Computed values

crystal	symmetry	theory	magnetic moment per atom [μ_B/atom]
Li2MnZrF8	I-4	DFT (r2SCAN)	0.42
CoFe5Li6O12	C2/m	PBE+U	0.21